Crystal & Space group & Case & Functional & Remark & Result \\
\hline
monoclinic IGZO & No. 10 & aluminum–oxygen complex (Al_Zn–O_i), Ga and Zn ordered in rows, charge 0, spin 1/2, about C1 symmetry, nucleus: Al with 5 O at 1.79 to 1.87 Å, part of the defect, 1.79 Å from the atom with the most spin & HSE & this charge is never the stable one; the isotropic part lacks core polarization & principal ²⁷Al hyperfine coupling of smallest magnitude -27.4 MHz; intermediate-magnitude principal component of A(²⁷Al) -29.0 MHz; aluminum-27 A-tensor principal value with the largest magnitude -30.9 MHz \\
OsCp2 adsorbed on hydroxylated α-Al2O3(0001), with 15.3 bridging OH per nm² & - & coverage 0.73 per nm², intact & r²SCAN+rVV10 & - & net atoms-in-molecules (Bader) charge on the adsorbate 0.00 e; vacuum level shift upon adsorption 0.04 eV \\
aqueous Si–Si hydrolysis of the silicon model cluster SiH(SiH3)(OH)–SiH3 & - & +3 explicit H2O, pure H2O, associative & PBE0-D3(BJ)/SMD//B3LYP-D4 & this method missed its lab check; the change with temperature is unreliable & log10 of the reaction rate per bond in 1/s from the Eyring equation for pure water at 80 °C -3.4; log10 of the reaction rate per bond in 1/s from the Eyring equation for pure water at 160 °C -1.9 \\
bare Mo(110) & - & surface Mo atom (bonded to 10 Mo, and to C of the adsorbate; level with the adsorbate-free surface's top heavy atom) beside intact adsorbed CF3COOH, coverage 0.89 per nm² & r²SCAN on r²SCAN+rVV10 geometries & - & ground-state q_Bader(Mo) 0.19 e; Mo Bader charge (core-hole state, incl. hole charge) -0.27 e \\